First-principles data

PBE+U run on Sr₃NdV₄O₁₂ (space group Cm) finished: E_f = -3.0 eV/atom
MACE-MPA-0 (machine-learned potential) run on Zn4STe2Se (space group Pmm2) finished: E_f = -0.6 eV/atom
DFT-PBEsol run on La2Tl (space group P63/mmc) finished: E_f = -0.3 eV/atom
RPBE run on Cu2ZnSiO4 (space group P-3m1) (remark: doubtful: it includes the strain energy of another functional's geometry) finished: E_f = -0.8 eV/atom
DFT (r2SCAN) run on Ti2Al3C4 (space group P63/mmc) finished: E_f = -0.6 eV/atom
DFT-PBE run on Y₂Sc₃N₅ (space group Immm) finished: E_f = -1.8 eV/atom
DFT-PBEsol run on Zr₃TiS₈ (space group Pmm2) finished: E_f = -1.4 eV/atom
DFT (LDA) run on SnPb₃C₂Ge₂ (space group P3m1) finished: E_f = 0.9 eV/atom
SevenNet-0 (machine-learned potential) run on BaPbH6 (space group R-3m) finished: E_f = 0.0 eV/atom
DFT (LDA) run on Mo₂S₃Se (space group P6̄m2), P6̄m2 ordering, 20% unlike pairs (remark: doubtful: it includes the strain energy of another functional's geometry) finished: E_f = -1.1 eV/atom
DFT-PBEsol run on PbGe₂Te₃ (space group P3̄m1) finished: E_f = -0.2 eV/atom
DFT (LDA) run on NaLiCu₂Se₂ (space group P4mm) finished: E_f = -0.6 eV/atom
DFT-PBE run on Ba₂InSbO₆ (space group P4/mmm) (remark: doubtful: it includes the strain energy of another functional's geometry) finished: E_f = -2.1 eV/atom
MACE-MPA-0 (machine-learned potential) run on Ga₈P₂As₃Sb₃ (space group P3m1) finished: E_f = -0.3 eV/atom
DFT (LDA) run on KLaHfZrO6 (space group I-4) (remark: doubtful: it includes the strain energy of another functional's geometry) finished: E_f = -3.6 eV/atom
rev-vdW-DF2 run on ZnBC (space group P6̄m2) (remark: doubtful: it includes the strain energy of another functional's geometry) finished: E_f = 0.2 eV/atom